Calculated properties

| compound | space group | theory | result |
|---|---|---|---|
| Ni2SiO6 | P-31m | r2SCAN+U+rVV10, without spin-orbit coupling, at 300 K | electron density-of-states effective mass 0.87 m_0; hole density-of-states effective mass 1.22 m_0 |
| CuBe2BS4 | Pmn21 | hybrid DFT (HSE06) | HSE06 BTE lattice thermal conductivity κ_L in the best-conducting direction at 300 K 19.24 W/m·K |
| cadmium indium tin phosphide (CdIn2SnP4) | I-42m | hybrid DFT (HSE06) | theoretical energy gap 1.3 eV |
| Ca2Sc4SiSe5 | P2/m | DFT (r2SCAN) | E_form -1.8 eV/atom |